Simulation summary

Pb$_{2}$Hg$_{2}$SeTe$_{3}$ (P$\bar{4}$m2) by PET-OMAD-S (machine-learned potential) → V/N 38.2 A^3/atom
Zr$_{2}$WNb$_{2}$C$_{5}$ (R$\bar{3}$m) by PET-OMAD-S (machine-learned potential) → minimum optical phonon frequency ω$_{min}$ at the Γ point (imaginary modes negative) 51.84 cm^-1
Cd$_{3}$Mg$_{3}$S$_{4}$Se$_{2}$ (C2/m) by MGGAC (remark: doubtful) → m$_{e}$* 0.31 m_e
La2PdZnSb2O2 (P-4m2) by TM → density of states within about 0.2 eV of the Fermi energy 0.294 states/eV per atom
NaCl-type ZnTe by HSE → density of states within about 0.2 eV of the Fermi energy 0.376 states/eV per atom, average Fermi velocity 6.522 10⁵ m/s
CdScPS (R3m), at the lattice parameters of CdInPS by HSE → calculated bandgap energy 2.85 eV
LaPd$_{6}$Bi (P4/mmm) by GGA-PBEsol → calculated bandgap energy 0.00 eV
C$_{20}$H$_{20}$F$_{6}$O$_{4}$PS$_{12}$ (P$\bar{1}$), under an applied pressure of 6 GPa by r2SCAN+rVV10 → calculated bandgap energy 0.00 eV